Simulation summary

- thermal ALD of Ni on Ni(111) cycling Ni(dmap)2 (step 1), CH3CH2I (step 2) and H2 (step 3), doses: 10 Pa for 2 s then 100 Pa for 10 s then 100 Pa for 10 s, with 5 s purges, dmap: 1-dimethylamino-2-propoxide: a mean-field microkinetic model on optB88-vdW//rev-vdW-DF2 (worse than guessing on published processes) (remark: this model missed its lab check; the model has no sink for the precursor's carbon, so any that stays limits growth; unlimited, CVD-like growth from an endless supply of gas, with solid C favoured) net Ni growth per cycle (400 °C) 64 atoms/nm²
- thermal ALD of NiSi on Ni/Si-terminated NiSi(010) (axes b < a < c) from Ni(CO)4, then SiH2I2, doses: 10 Pa for 2 s then 100 Pa for 10 s, with 5 s purges: a mean-field microkinetic model on rev-vdW-DF2 (worse than guessing on published processes) (remark: this model missed its lab check; growth from the precursor alone may be false; the model has no sink for the precursor's carbon, so any that stays limits growth; saturation is unsure, as dense layers rebuild the surface; unlimited, CVD-like growth from an endless supply of gas, off the film's composition, with solid C favoured) net Ni growth per cycle (400 °C) 14000 atoms/nm², net Si growth per cycle (400 °C) 130 atoms/nm²